First-principles data

We ran DD-PBE0 on HSE06 geometries on Au_{Ti} in tetragonal strontium titanium oxide (charge state 0, total spin 1/2, approximate point group C1) (remark: this charge is never the stable one; some of the distortion may be the host's own) and found that its combined contribution of all gold atoms to the net spin magnetisation is 0.42 electrons, its combined contribution of all oxygen atoms to the net spin magnetisation is 0.50 electrons, its combined contribution of all strontium atoms to the net spin magnetisation is -0.01 electrons and its combined contribution of all titanium atoms to the net spin magnetisation is 0.09 electrons.